BaGeB2S6 [P1], absolute temperature 600 K
functional: DFT (r2SCAN)
lattice thermal conductivity along the a axis: 1.9 W/mK
lattice thermal conductivity along the b axis: 1.6 W/mK
κ_L,c: 1.5 W/mK